First-principles data

Calculations on ordered Cd$_{0.25}$Mg$_{0.5}$Zn$_{0.25}$S in P3m1, no. 156 (10% unlike-species pairs, P3m1 ordering) with revTPSS (remark: doubtful: it includes the strain energy of another functional's geometry) yield an energy per atom referenced to the P3m1-ordered phase with 20% unlike pairs of 0.786 meV atom⁻¹. With HSE06, we obtain for ordered Mg$_{0.25}$Cd$_{0.5}$Hg$_{0.25}$Te in P3m1, no. 156 (10% unlike-species pairs, P3m1 ordering) an energy per atom referenced to the P3m1-ordered phase with 20% unlike pairs of -0.792 meV atom⁻¹. With PBEsol, we obtain for Hf$_{2}$TiSiC$_{4}$ in P3m1, no. 156 (40% unlike-species pairs, P3m1 ordering) an energy per atom referenced to the P3m1-ordered phase with 20% unlike pairs of -45.74 meV atom⁻¹. Calculations on W$_{2}$MoSiC$_{4}$ in P3m1, no. 156 (40% unlike-species pairs, P3m1 ordering) with HSE06 (remark: doubtful: it includes the strain energy of another functional's geometry) yield an energy per atom referenced to the P3m1-ordered phase with 20% unlike pairs of 4.511 meV atom⁻¹. Calculations on NbMo$_{2}$SiC$_{4}$ in P3m1, no. 156 (30% unlike-species pairs, P3m1 ordering) with AM05 (remark: doubtful: it includes the strain energy of another functional's geometry) yield an energy per atom referenced to the P3m1-ordered phase with 20% unlike pairs of 17.40 meV atom⁻¹. With PBEsol, we obtain for ordered Mg$_{0.25}$Cd$_{0.25}$Hg$_{0.5}$Se in P3m1, no. 156 (40% unlike-species pairs, P3m1 ordering) an energy per atom referenced to the P3m1-ordered phase with 20% unlike pairs of 2.484 meV atom⁻¹. Calculations on HfWSi$_{2}$C$_{4}$ in P3m1, no. 156 (10% unlike-species pairs, P3m1 ordering) with LAK (remark: doubtful: it includes the strain energy of another functional's geometry) yield an energy per atom referenced to the P3m1-ordered phase with 20% unlike pairs of -27.95 meV atom⁻¹. With GFN1-xTB (tight binding), we obtain for Ga$_{4}$NP$_{2}$As in P3m1, no. 156 (10% unlike-species pairs, P3m1 ordering) an energy per atom referenced to the P3m1-ordered phase with 20% unlike pairs of 2.562 meV atom⁻¹.